| compound | symmetry | case | functional | remark | result | measured |
|---|---|---|---|---|---|---|
| RuAsSe | P21/c | - | PBE0 | - | calculated minimum direct band gap 2.252 eV | - |
| copper(III) fluoride | P6322 | - | hybrid DFT (HSE06) | - | cell volume per atom 11 Å³/atom | - |
| Ca2BN2Br | R-3m | - | DFT (r2SCAN) | - | cell volume per atom 19 Å³/atom | - |
| Sc2TiSe4 | Cmmm | - | DFT (r2SCAN) | doubtful | cell volume per atom 22 Å³/atom | - |
| KAlSiO4 | I-4 | +3.6% isotropic strain within the (110) plane | DFT (r2SCAN) | without LO-TO splitting | maximum zone-center phonon frequency (no LO-TO splitting) 1025 cm^-1 | - |
| orthorhombic gadolinium scandate | - | - | PBEsol+SOC | - | highest spin moment of any atom 6.740 μ_B; maximum absolute m_orb over all atomic sites 0.017 μ_B | - |
| GeSi3 | P-4m2 | at 6 GPa | DFT-PBEsol | - | relative change in volume ΔV/V_0 -5.810 % | - |
| Ta3W2V | P4/mmm | - | SG4 | - | lowest optical phonon frequency at Γ (imaginary shown as negative) 67.56 cm^-1 | - |
| MgCuZn2O4 | Pmm2 | - | r2SCAN-L | - | highest spin moment of any atom 0.609 μ_B | - |
| LaAu2ZnAl | I-4m2 | - | r2SCAN+SOC | - | formation enthalpy -0.7 eV/atom | - |
| strontium oxide | P63/mmc | at the lattice parameters of BaO | DFT (r2SCAN) | - | calculated minimum direct band gap 2.637 eV | unstrained SrO (phase not stated): smallest direct gap = 5.79 eV (2 K, at X) |
| MoSSe | Pnma | - | DFT-PBEsol | - | electronic density of states near the Fermi level (within about 0.4 eV) 0.421 states/eV per atom | - |